Calculated properties

Cs1 Mg2 P2 Rb1 (P4mm, no. 99); HSE06 hybrid DFT; computed smallest direct gap: 2.308 eV
TiZr2Zn3 (P4/mmm); r2SCAN meta-GGA (remark: doubtful); resistivity from phonons at 300 K (in the basal plane): 29.04 μΩ cm; resistivity from phonons at 300 K (along c): 36.64 μΩ cm; electron-phonon coupling constant λ: 0.080; electrons' mean free path at 300 K: 18.18 nm
Hf3 Ir6 Li1 Mg2 (Immm, no. 71); DFT (PBEsol); formation energy: -0.72 eV/atom
F6 Mn1 Ni1 (R-3, no. 148); HSE06 hybrid DFT; volume: 12.2 Å³/atom
Ge2 Si1 (C222₁, no. 20); r2SCAN meta-GGA; mean distance from Si to its 4 nearest neighbours: 2.435 Å
Cs2 K2 Sb2 Zn1 (R-3m, no. 166); DFT (PBEsol) (remark: doubtful); static dielectric constant: 8.9
Au1 Ti1 Zr2 (P4/mmm, no. 123); r2SCAN meta-GGA; lowest optical phonon at the zone centre (negative if imaginary): 88.51 cm⁻¹
Mo2 S3 Te1 (Pm, no. 6); r²SCAN+D3(BJ) (remark: without LO-TO splitting); highest zone-center phonon: 441 cm-1